Formula	Symmetry	System	Method	Remark	Result
O-W glass (25 at.% W, balance O)	-	manganese replacing tungsten (MnW), site average	DFT-r2SCAN	the same calculation in HSE06 failed its lab check; a learned potential made the glass	(-3/-4) level relative to the valence band maximum 2.65 eV
Y5AuTe4	I4/m	-	r²SCAN+rVV10	-	V_zz at the Au nucleus -18.2 ×10²¹ V/m²; EFG asymmetry (Au) 0.00; Au quadrupolar coupling constant C_Q (absolute value) 241 MHz; Au NQR frequency ν_NQR (highest line) 121 MHz
Cu2B2Se3S	C2	-	DFT-r2SCAN	-	h⁺ polaron eff. mass 0.48 m0
AuBaGeTe3	P2_1/m	-	r²SCAN+rVV10	-	V_zz at the Au nucleus -9.03 ×10²¹ V/m²; EFG asymmetry (Au) 0.88
BaZnGe	P63/mmc	-	HSE06+SOC	-	a-axis Seebeck coefficient α_a (undoped, T = 600 K) 6 uV/K
rutile GeO2	P42/mnm	Al on Ge's site, in the growth that favours it most	r²SCAN with HSE06 band edges	further charges may be stable	defect formation energy E^f for a mid-gap Fermi level 0.45 eV
OsOCl3	P42/mnm	-	r²SCAN+rVV10 shifted to the HSE06 gap	-	absorption coefficient at 589 nm from direct transitions 24 per μm
AlPtPdY	P-3m1	-	DFT-r2SCAN	-	V_zz at the Pt nucleus -3.53 ×10²¹ V/m²; EFG asymmetry (Pt) 0.00
Ir2Mg3Y4	P2/m	recoil-free γ-ray resonance absorption by iridium-193	DFT-r2SCAN	-	Ir quadrupole splitting 3.85 mm/s; V_zz at the Ir nucleus 23.6 ×10²¹ V/m²; EFG asymmetry (Ir) 0.59
amorphous Si3N4	-	N vacancy, mean over sites	DFT-HSE06	this method failed its lab check in oxides; a learned potential made the glass	(+1/0) level relative to the valence band maximum 2.41 eV; (+1/0) level's depth below the conduction band minimum 1.80 eV; (0/-1) level relative to the valence band maximum 2.58 eV; (0/-1) level's depth below the conduction band minimum 1.63 eV; (+1/-1) level relative to the valence band maximum 2.50 eV; (+1/-1) level's depth below the conduction band minimum 1.71 eV
La8Rh3Ir2	C2/m	193Ir Mössbauer spectrum	DFT-r2SCAN	-	isomer shift (IS) at the Ir site relative to Ir metal 3.60 mm/s; Ir quadrupole splitting -0.70 mm/s; V_zz at the Ir nucleus -4.16 ×10²¹ V/m²; EFG asymmetry (Ir) 0.78
xenotime YPO4	I41/amd	interstitial Y	r²SCAN with HSE06 band edges	-	(-1/-3) level's depth below the conduction band minimum 1.77 eV